Computed values

Formula; Symmetry; Case; Theory; Remark; ε(0)
Al5PAsSb3; Imm2; at 3 GPa; r2SCAN+D3(BJ); doubtful; 11
brownmillerite Sr2In2O5; Ima2; ε_[001] = +1%, uniaxial; r2SCAN; -; 13